| crystal | space group | system | theory | mean atomic volume [Å^3/atom] |
|---|---|---|---|---|
| Co7Ti | P-6m2 | +0.75% biaxial strain in the (0001) plane | MEAM (force field) | 12 |